DFT results

PdZrSr2O6 in Fm-3m, No. 225
functional: TASK
remark: doubtful
electron effective mass: 0.37 m_0